With PBEsol, we obtain for the (110) surface of NbIrCuAl [F-43m] (8.7 Å film) a surface energy per unit area of 2.16 J/m^2.
With HSE06, we obtain for a monoclinic intermetallic Ag$_7$In$_3$(1 0 0) slab [C2/m] (film 21.9 angstroms in thickness) (remark: doubtful: it includes the strain energy of another functional's geometry) a surface energy per unit area of 0.76 J/m^2.
With r2SCAN, we obtain for a tetragonal Y$_3$CBi(1 0 0) slab [P4/mbm] (film 3.4 angstroms in thickness) a surface energy per unit area of 1.11 J/m^2.
With r2SCAN, we obtain for the (010) surface of TiVO4 [P21/m] (9.2 Å film) a surface energy per unit area of 0.67 J/m^2.
With r2SCAN+SOC, we obtain for an orthorhombic Zr$_2$BN(0 0 1) slab [Cmcm] (film 4.8 angstroms in thickness) (remark: doubtful: it includes the strain energy of another functional's geometry) a surface energy per unit area of 2.57 J/m^2.
With r2SCAN, we obtain for the (1 1 0) surface of tetragonal ZrTiNbN$_3$ (zirconium titanium niobium nitride) [I4mm] (film 6.6 angstroms in thickness) a surface energy per unit area of 1.44 J/m^2.
With BEEF-vdW, we obtain for the (1 0 0) surface of tetragonal GdPt$_2$Si$_2$ (gadolinium platinum silicide) [P4/nmm] (film 4.2 angstroms in thickness) (remark: doubtful: it includes the strain energy of another functional's geometry) a surface energy per unit area of 1.35 J/m^2.
With PET-OMat-S (machine-learned potential), we obtain for a monoclinic intermetallic Ti$_2$WCu$_4$Al(0 1 0) slab [P2$_1$/m] (film 8.4 angstroms in thickness) a surface energy per unit area of 1.96 J/m^2.
With PBEsol, we obtain for a cubic intermetallic MnAl(1 1 0) slab [Pm$\bar{3}$m] (film 18.5 angstroms in thickness) a surface energy per unit area of 1.99 J/m^2.
Calculations on a hexagonal intermetallic V$_3$Zn$_3$Al(0001) slab [P6$_3$/m] (film 6.5 angstroms in thickness) with PET-OMAD-S (machine-learned potential) yield a surface energy per unit area of 1.81 J/m^2.
Calculations on the (0 1 0) surface of monoclinic LaO$_2$ (lanthanum oxide) [C2/m] (film 10.2 angstroms in thickness) with r2SCAN yield a surface energy per unit area of 1.06 J/m^2.
Calculations on an orthorhombic intermetallic Pd$_2$Al(0 0 1) slab [Pnma] (film 7.8 angstroms in thickness) with LDA (remark: doubtful: it includes the strain energy of another functional's geometry) yield a surface energy per unit area of 2.04 J/m^2.
Calculations on the (1 1 0) surface of cubic NiAlP (nickel aluminum phosphide) [F$\bar{4}$3m] (film 11.5 angstroms in thickness) with MACE-MPA-0 (machine-learned potential) yield a surface energy per unit area of 0.94 J/m^2.
Calculations on the (11$\bar{2}$0) surface of trigonal BaMnPtO$_6$ (barium manganese platinum oxide) [P312] (film 10.2 angstroms in thickness) with r2SCAN yield a surface energy per unit area of 0.92 J/m^2.
Calculations on the (100) surface of K2NaNbO4 [I-4] (14.3 Å film) with SevenNet-l3i5 (machine-learned potential) yield a surface energy per unit area of 0.42 J/m^2.
With PBEsol, we obtain for the (0 1 0) surface of monoclinic SrCa$_5$O$_6$ (strontium calcium oxide) [C2/m] (film 10.3 angstroms in thickness) a surface energy per unit area of 1.63 J/m^2.
With EAM (force field), we obtain for an orthorhombic intermetallic Co$_2$PtCu$_2$(1 1 0) slab [Immm] (film 6.3 angstroms in thickness) a surface energy per unit area of 2.10 J/m^2.
Calculations on the (001) surface of Zr4NbC4 [I4/m] (7.0 Å film) with r2SCAN yield a surface energy per unit area of 1.73 J/m^2.
With HSE12s, we obtain for a tetragonal intermetallic W$_3$RuIr$_2$(1 0 1) slab [P4/mmm] (film 8.0 angstroms in thickness) (remark: doubtful: it includes the strain energy of another functional's geometry) a surface energy per unit area of 3.62 J/m^2.
With HSE06, we obtain for the (1 0 0) surface of monoclinic Ti$_3$InN (titanium indium nitride) [C2/m] (film 13.3 angstroms in thickness) (remark: doubtful: it includes the strain energy of another functional's geometry) a surface energy per unit area of 1.73 J/m^2.
With r2SCAN+rVV10, we obtain for a tetragonal CaCo$_2$Si$_2$N(1 0 0) slab [I4/mmm] (film 3.7 angstroms in thickness) a surface energy per unit area of 1.98 J/m^2.
Calculations on the (1 0 0) surface of tetragonal BaIrRhP$_2$ (barium iridium rhodium phosphide) [I$\bar{4}$m2] (film 5.9 angstroms in thickness) with MACE-MPA-0 (machine-learned potential) (remark: doubtful: the cells may differ in a second way, such as a distortion that only some of them made, so their differences needn't come from the stated change) yield a surface energy per unit area of 0.97 J/m^2.
With PET-OMAD-S+D3(BJ) (machine-learned potential), we obtain for a monoclinic Cu$_2$ZrSSeTe(0 0 1) slab [C2/m] (film 7.0 angstroms in thickness) a surface energy per unit area of 0.80 J/m^2.
Calculations on the (0 0 1) surface of monoclinic BiO$_2$ (bismuth oxide) [C2/c] (film 14.6 angstroms in thickness) with PBEsol yield a surface energy per unit area of 1.11 J/m^2.
Calculations on the (110) surface of NaCuC2 [P4/mmm] (15.8 Å film) with r2SCAN yield a surface energy per unit area of 0.22 J/m^2.
With LDA, we obtain for a tetragonal intermetallic Ta$_4$CoAl(1 0 1) slab [P4/mcc] (film 7.8 angstroms in thickness) (remark: doubtful: it includes the strain energy of another functional's geometry) a surface energy per unit area of 2.88 J/m^2.
With r2SCAN+D3(BJ)-ATM, we obtain for a tetragonal intermetallic Nb$_5$Al$_3$(1 0 1) slab [I4/mcm] (film 4.5 angstroms in thickness) a surface energy per unit area of 2.35 J/m^2.
Calculations on an orthorhombic intermetallic MoPd$_5$(0 1 0) slab [Cmmm] (film 5.8 angstroms in thickness) with r2SCAN yield a surface energy per unit area of 1.52 J/m^2.
Calculations on the (1 1 0) surface of tetragonal Ba$_2$IrAuGe (barium iridium gold germanide) [P4/nmm] (film 8.7 angstroms in thickness) with PBEsol yield a surface energy per unit area of 0.63 J/m^2.
With r2SCAN, we obtain for a cubic intermetallic AgInSn(1 1 0) slab [F$\bar{4}$3m] (film 9.3 angstroms in thickness) a surface energy per unit area of 0.51 J/m^2.
Calculations on the (1 0 0) surface of tetragonal YTiGe (yttrium titanium germanide) [I4/mmm] (film 8.0 angstroms in thickness) with r2SCAN yield a surface energy per unit area of 1.67 J/m^2.
With HSE06, we obtain for the (11$\bar{2}$0) surface of hexagonal Sc$_2$N (scandium nitride) [P6$_3$mc] (film 9.6 angstroms in thickness) (remark: doubtful: it includes the strain energy of another functional's geometry) a surface energy per unit area of 1.71 J/m^2.